Formula, Space group, System, Functional, Result
RhSn2, #62, applied [001]–[100] shear of +3.6%, r2SCAN, average distance from each atom to its closest neighbor 2.732 Å; minimum first-shell coordination distance d_min of Sn 2.710 Å; maximum distance from Sn to its first-shell neighbors 3.613 Å
Pd3Ni3Ag2AuSn6, #146, "+2% (10-10) biaxial strain, out-of-plane dimension fixed", r2SCAN, average distance from each atom to its closest neighbor 2.692 Å; minimum first-shell coordination distance d_min of Ag 2.776 Å; maximum distance from Ag to its first-shell neighbors 3.074 Å
D03 Cu3Al, -, "+1.5% (110) biaxial strain, out-of-plane dimension fixed", r2SCAN, average distance from each atom to its closest neighbor 2.517 Å; minimum first-shell coordination distance d_min of Al 2.518 Å; maximum distance from Al to its first-shell neighbors 2.542 Å
Al3N2P, Cmc21, on the lattice of Ga3N2P, HSE06, average distance from each atom to its closest neighbor 2.022 Å; average distance from the Al site to its first coordination shell 1.962 Å